Calculated properties

Ba6SbB3S12 [P21/c]
functional: vdW-DF-cx
enthalpy of formation: -1.51 eV per atom